Calculations on NbSn$_{2}$PtTe$_{4}$Se$_{4}$ (P2/m) with HSE06+D3(BJ) (remark: doubtful: it includes the strain energy of another functional's geometry) yield an energy of formation of -0.34 eV per atom. Calculations on ordered Y$_{3}$Mg$_{0.5}$Zn$_{1.5}$Ga (Cm) with DFT (PBEsol) yield an energy of formation of -0.42 eV per atom. With MACE-MPA-0 (machine-learned potential), we obtain for PtNi$_{4}$Cu$_{4}$ (I4/mmm) an energy of formation of -0.01 eV per atom. Calculations on Y$_{5}$Sc$_{4}$In$_{4}$ (I4/m) with DFT (PBEsol) yield an energy of formation of -0.37 eV per atom. Calculations on NiCuSn6 (R-3) with DFT (PBEsol) yield an energy of formation of -0.04 eV per atom. Calculations on a sheet of TaMo$_{4}$S$_{10}$ (Cm) (1 monolayer) with r2SCAN+D3(BJ) yield an energy of formation of -1.02 eV per atom. Calculations on ordered GeS$_{0.125}$Se$_{0.875}$ (Pm) with DFT-LDA (remark: doubtful: it relaxed to a cell whose proportions differ from the given one's by over 8%) yield an energy of formation of -0.24 eV per atom. Calculations on MgHg$_{2}$Te$_{3}$ (Imm2) with LAK (remark: doubtful: it includes the strain energy of another functional's geometry) yield an energy of formation of -0.32 eV per atom. With mBEEF, we obtain for In$_{2}$MnTi$_{2}$S$_{6}$ (C2/m) (remark: doubtful: it includes the strain energy of another functional's geometry) an energy of formation of -1.00 eV per atom. Calculations on IrCo$_{2}$Al (P4/mmm) with r2SCAN+rVV10 yield an energy of formation of -0.08 eV per atom. With r2SCAN+D3(BJ)-ATM, we obtain for Na$_{2}$LaSbS$_{4}$ (P2/m) an energy of formation of -1.51 eV per atom. Calculations on MgCd$_{3}$Zn$_{2}$Te$_{5}$Se (Cm) with r2SCAN meta-GGA yield an energy of formation of -0.65 eV per atom. With WC, we obtain for ordered BaAl$_{0.5}$Ga$_{1.5}$O$_{4}$ (P3) (remark: doubtful: it includes the strain energy of another functional's geometry) an energy of formation of -2.35 eV per atom. Calculations on MgPbSSe (P2/m) with r2SCAN meta-GGA yield an energy of formation of -1.05 eV per atom. With SevenNet-l3i5 (machine-learned potential), we obtain for Zr8Ir3Rh3Co2 (Cm) an energy of formation of -0.71 eV per atom. Calculations on Ta7NbN6 (C2/m) with PET-OMat-S (machine-learned potential) yield an energy of formation of -0.95 eV per atom.